Simulation summary

Formula & Case & Functional & Remark & Initial-state ΔBE(O 1s) vs. the O mean in the defect-free film [eV] & Initial-state oxygen 1s core-electron binding energy minus that of the same atom without the defect [eV] \\
\hline
InGaZnO₄ (amorphous) & O atom (bonded to 3 In and 1 Zn; 3.66 Å from the defect) at an O vacancy (charge 0; the missing O was bonded to 1 In and 3 Zn; nearest metals In at 1.5 Å, Zn at 2.0 Å, Zn at 2.1 Å, Zn at 2.2 Å and Ga at 3.9 Å) & DFT (r2SCAN) & not checked against measurements; a learned potential made the glass; with the core hole its sign may differ & 0.15 & 0.03 \\